Formula & Symmetry & System & Functional & Remark & Result \\
\hline
ordered AlP0.6As0.4(100) & C2 & 17.6 Å thin film & LDA & doubtful: it includes the strain energy of another functional's geometry & E_surf 1.56 J m⁻² \\
Hf5NbFe4(101) & P4/mmm & 9.2 Å thin film & HSE06 & doubtful & electron work function 3.88 eV \\
MgSi2O5(001) & Cmcm & 4.8 Å thin film & r2SCAN & - & CBM depth below vacuum 3.75 eV \\
TaPt2 & - & (001)-oriented film, approx. thickness 10 Å, Ag instead of the outermost Pt & PBEsol & - & average DOS within approximately ±0.2 eV of the Fermi level 0.752 states/eV per atom \\
IrSb2 & P21/c & (010) surface, 13.1 Å film & PBEsol & - & E_surf 1.29 J m⁻² \\
Ba2NiF6 & - & (0001)-oriented film, ~9 Å thick, indexed on the ordered crystal's axes, outermost Ba replaced by Pb & rVV10 & - & total magnetic moment per atom 0.22 Bohr magnetons per atom \\
CaScCu2Ga2(11-20) & P-3m1 & 4.3 Å thin film & PBEsol & - & E_surf 1.43 J m⁻² \\
V3Ni & Pm-3n & Bi substituting for Ni, 1 in 8 & AM05 & - & average DOS within approximately ±0.4 eV of the Fermi level 1.317 states/eV per atom \\